DFT results

Q: What does r2SCAN+rVV10 give for K2Ca2Si2O7 in P-31m?
A: The modulus of elasticity in shear is 55 GPa and the modulus of elasticity is 140 GPa.

Q: What does DFT-r2SCAN give for AgCuI2 in I-42d?
A: The modulus of elasticity in shear is 9 GPa and the modulus of elasticity is 25 GPa.

Task: estimate the DFT-r2SCAN result for Sc$_3$BO$_6$ in Pnma.
Answer: modulus of elasticity in shear 86 GPa and modulus of elasticity 223 GPa

Task: estimate the DFT-r2SCAN result for Sc3TcGa2 in Cmmm.
Answer: modulus of elasticity in shear 59 GPa and modulus of elasticity 148 GPa

Task: estimate the r2SCAN+rVV10 result for Y2Ni4GaGe3 in P4mm.
Answer: modulus of elasticity in shear 54 GPa and modulus of elasticity 142 GPa

Q: What does DFT-r2SCAN give for Cr$_3$Pt$_{12}$Al in P4/mmm?
A: The modulus of elasticity in shear is 89 GPa and the modulus of elasticity is 237 GPa.

Q: What does DFT-r2SCAN give for YThN$_2$ in P4/mmm?
A: The modulus of elasticity in shear is 103 GPa and the modulus of elasticity is 259 GPa.

Task: estimate the DFT-r2SCAN result for Zr$_3$GaO in Cmcm.
Answer: modulus of elasticity in shear 77 GPa and modulus of elasticity 199 GPa

Task: estimate the DFT-r2SCAN result for Ti$_3$ZnO in Cmcm.
Answer: modulus of elasticity in shear 98 GPa and modulus of elasticity 245 GPa

Q: What does DFT-r2SCAN give for PrAgSn in P6$_3$mc?
A: The modulus of elasticity in shear is 41 GPa and the modulus of elasticity is 104 GPa.

Q: What does DFT-r2SCAN give for half-Heusler ScNiSb in F-43m?
A: The modulus of elasticity in shear is 74 GPa and the modulus of elasticity is 183 GPa.

Q: What does r2SCAN+U give for Ba$_3$NiTa$_2$O$_9$ in P-3m1?
A: The modulus of elasticity in shear is 87 GPa and the modulus of elasticity is 219 GPa.

Task: estimate the r2SCAN+rVV10 result for Bi$_3$SbTe$_2$ in P3m1.
Answer: modulus of elasticity in shear 21 GPa and modulus of elasticity 52 GPa

Task: estimate the r2SCAN+rVV10 result for olivine-type Ca$_2$SnS$_4$.
Answer: modulus of elasticity in shear 19 GPa and modulus of elasticity 49 GPa

Task: estimate the r2SCAN+U result for LaCuO3 in R-3c.
Answer: modulus of elasticity in shear 71 GPa and modulus of elasticity 187 GPa

Task: estimate the r2SCAN+rVV10 result for La16RePd15Sb32 in I-42m.
Answer: modulus of elasticity in shear 32 GPa and modulus of elasticity 83 GPa

Q: What does DFT-r2SCAN give for YZr$_2$In in Cmcm?
A: The modulus of elasticity in shear is 30 GPa and the modulus of elasticity is 78 GPa.

Task: estimate the DFT-r2SCAN result for Sc$_2$OsPt in Fm-3m.
Answer: modulus of elasticity in shear 73 GPa and modulus of elasticity 191 GPa

Q: What does r2SCAN+rVV10 give for CsTi$_2$OTe$_2$ in P4/mmm?
A: The modulus of elasticity in shear is 35 GPa and the modulus of elasticity is 83 GPa.

Task: estimate the DFT-r2SCAN result for Cs$_2$MnS$_2$ in Ibam.
Answer: modulus of elasticity in shear 8 GPa and modulus of elasticity 20 GPa

Task: estimate the DFT-r2SCAN result for HfTe4 in P21/m.
Answer: modulus of elasticity in shear 13 GPa and modulus of elasticity 30 GPa

Q: What does DFT-r2SCAN give for GdNi$_2$Al in Pmma?
A: The modulus of elasticity in shear is 47 GPa and the modulus of elasticity is 123 GPa.

Q: What does DFT-r2SCAN give for Sr$_3$Ga$_3$N$_5$ in C2/c?
A: The modulus of elasticity in shear is 44 GPa and the modulus of elasticity is 114 GPa.

Q: What does DFT-r2SCAN give for tetragonal Cu$_2$CdGeSe$_4$?
A: The modulus of elasticity in shear is 25 GPa and the modulus of elasticity is 66 GPa.

Q: What does r2SCAN+D4 give for NbTeSe in P2$_1$/m?
A: The modulus of elasticity in shear is 22 GPa and the modulus of elasticity is 54 GPa.

Task: estimate the DFT-r2SCAN result for Cu$_4$Ag in I4/m.
Answer: modulus of elasticity in shear 41 GPa and modulus of elasticity 112 GPa

Q: What does DFT-r2SCAN give for Cd2SnS4 in I-42m?
A: The modulus of elasticity in shear is 13 GPa and the modulus of elasticity is 34 GPa.

Task: estimate the r2SCAN+rVV10 result for AgHg$_2$InSe$_4$ in I-42m.
Answer: modulus of elasticity in shear 12 GPa and modulus of elasticity 33 GPa

Task: estimate the DFT-r2SCAN result for Tb$_5$NiPb$_3$ in P6$_3$/mcm.
Answer: modulus of elasticity in shear 35 GPa and modulus of elasticity 89 GPa

Q: What does DFT-r2SCAN give for Lu2Hf2O7 in C2/m?
A: The modulus of elasticity in shear is 29 GPa and the modulus of elasticity is 82 GPa.

Task: estimate the r2SCAN+rVV10 result for kyawthuite (BiSbO$_4$) in C2/c.
Answer: modulus of elasticity in shear 70 GPa and modulus of elasticity 173 GPa

Task: estimate the DFT-r2SCAN result for Ti$_3$Si in P4$_2$/n.
Answer: modulus of elasticity in shear 72 GPa and modulus of elasticity 182 GPa